First-principles data

When MoMnN (#22) is calculated with PBE, the lattice constant a is 5.885 Å, the lattice constant b is 5.887 Å, the lattice constant c is 7.698 Å, the density is 8.214 g/cm³ and the mean distance to the nearest neighbour is 2.022 Å.